crystal & symmetry & experiment & functional & remark & result \\
\hline
Pd2BeZn & P4/mmm & - & DFT (r2SCAN) & - & volume per atom 12.6 Å^3/atom \\
CaGd$_2$O$_4$ & Fd$\bar{3}$m, #227 & - & DFT (r2SCAN) & - & max. atomic moment 6.86 Bohr magnetons; volume magnetization μ$_{0M}$ 0.00 T; magnetic energy difference ΔE = E$_{other}$ − E$_{FM}$ (lowest-energy other order) -4 meV per magnetic atom \\
Co8Ni3Cu3 & R-3m & - & DFT (r2SCAN) & - & density 9.17 g/cc; energy above the convex hull of competing phases 34 meV per atom; energy of cohesion 4.52 eV per atom; density of states at the Fermi level 0.81 per eV per atom \\
RbI$_2$Cl & P4/mmm, #123 & - & hybrid DFT (HSE06) & - & calculated VBM–CBM gap 1.95 eV \\
Sm$_2$MnCrO$_6$ & P2$_1$/c, #14 & - & DFT (r2SCAN) & - & spin polarisation of the current along its most favourable direction 0.0 %; largest altermagnetic splitting between spin-up and spin-down bands 0.00 eV; mean altermagnetic band splitting 0.000 eV; altermagnetic (AM) stabilisation energy ΔE = min(E$_{non}$-AM) − min(E$_{AM}$) -3.1 meV per magnetic atom \\
MnRhSi & P$\bar{6}$2m, #189 & - & DFT (r2SCAN) & - & density 7.45 g/cc; energy above the convex hull of competing phases -81 meV per atom; energy of cohesion 5.17 eV per atom; density of states at the Fermi level 0.25 per eV per atom \\
silicon dioxide & I$\bar{4}$2d, #122 & SiO2 (cristobalite): formation enthalpy -909.5 kJ/mol (298 K) & r2SCAN0 & - & E$_f$ -3.10 eV per atom \\
RuOF$_3$ & Cmcm, #63 & - & r2SCAN+rVV10 & - & volume per atom 13.1 Å^3/atom \\
PtZrSe$_2$S$_2$ & R$\bar{3}$m, #166 & - & hybrid DFT (HSE06) & - & calculated VBM–CBM gap 0.94 eV \\
LiAlSiS$_4$ & Pc, #7 & - & hybrid DFT (HSE06) & - & calculated min. direct gap 4.66 eV \\
RbNaTe & P4/nmm, #129 & - & hybrid DFT (HSE06) & - & calculated VBM–CBM gap 2.74 eV \\
FeCoIr$_2$ & P4/mmm, #123 & - & r2SCAN+rVV10 & - & net magnetization 0.00 μ_B/atom \\
MgCoGe & P4/nmm, #129 & - & DFT (PBE) & - & E$_f$ -0.28 eV per atom \\
ordered Mg$_{0.5}$Zn$_{0.5}$Se$_{0.5}$S$_{0.5}$ & P3m1, #156 & - & the RPA on the volume (on PBEsol's orbitals) & - & RPA atomic volume 22.76 Å^3/atom \\
Mn7F18 & R-3 & - & r2SCAN+U+rVV10 & the magnetic order is undecided & net magnetization 0.84 μ_B/atom \\
Li$_2$ZrSe$_2$S & Immm, #71 & - & hybrid DFT (HSE06) & - & calculated min. direct gap 1.74 eV; density 4.18 g/cc; energy above the convex hull of competing phases 27 meV per atom \\
V$_3$BN & Cmcm, #63 & - & DFT (r2SCAN) & - & bulk modulus K 260 GPa \\
AcAs & Fm$\bar{3}$m, #225 & - & HSEsol & - & calculated min. direct gap 0.58 eV; density 7.73 g/cc; energy above the convex hull of competing phases -395 meV per atom \\
Sr$_3$TlSn$_3$Bi & Pm, #6 & - & DFT (r2SCAN) & - & density 6.40 g/cc; energy of cohesion 3.04 eV per atom; density of states at the Fermi level 0.45 per eV per atom \\
Cs$_3$NiS$_3$ & P6$_3$/m, #176 & - & DFT (r2SCAN) & - & calculated VBM–CBM gap 0.27 eV \\
TlBa$_4$Cu$_3$O$_8$ & I4/mmm, #139 & - & DFT (r2SCAN) & - & net magnetization 0.00 μ_B/atom \\
NaBe$_2$AlTe$_4$ & Pc, #7 & - & hybrid DFT (HSE06) & - & calculated min. direct gap 2.53 eV \\
Pr$_2$Pd$_6$B & Fm$\bar{3}$m, #225 & - & r2SCAN+rVV10 & 4f moments left out & net magnetization 0.00 μ_B/atom \\
BaCu$_2$ & P6/mmm, #191 & - & DFT (r2SCAN) & - & net magnetization 0.00 μ_B/atom \\
LaYNi$_4$ & F$\bar{4}$3m, #216 & - & DFT (r2SCAN) & - & net magnetization 0.00 μ_B/atom \\
Pb$_2$SI$_2$ & P$\bar{4}$m2, #115 & - & r2SCAN+rVV10 & - & density 6.71 g/cc; energy above the convex hull of competing phases 102 meV per atom; energy of cohesion 3.05 eV per atom \\
HoMgIn & P$\bar{6}$2m, #189 & - & DFT (r2SCAN) & - & density 6.76 g/cc; energy above the convex hull of competing phases -98 meV per atom; density of states at the Fermi level 0.13 per eV per atom \\
CeRhAs & Pnma, #62 & - & DFT (PBE) & - & density 8.68 g/cc; energy above the convex hull of competing phases -91 meV per atom; energy of cohesion 5.49 eV per atom; density of states at the Fermi level 0.31 per eV per atom \\
Bi$_2$MnO$_4$ & P2$_1$, #4 & - & r2SCAN+rVV10 & - & E$_f$ -1.43 eV per atom \\
ReFe4Co & P3 & - & DFT (r2SCAN) & - & max. atomic moment 2.76 Bohr magnetons; volume magnetization μ$_{0M}$ 0.00 T; magnitude of the spin polarization at the Fermi level 0.0 %; magnetic energy difference ΔE = E$_{other}$ − E$_{FM}$ (lowest-energy other order) -53 meV per magnetic atom \\
La2Co3Zn14 & R-3m & - & DFT (r2SCAN) & - & density 7.64 g/cc; energy above the convex hull of competing phases 36 meV per atom; energy of cohesion 2.48 eV per atom; density of states at the Fermi level 0.43 per eV per atom \\
cesium hexafluoroantimonate & Fm$\bar{3}$m, #225 & - & hybrid DFT (HSE06) & - & net magnetization 0.00 μ_B/atom \\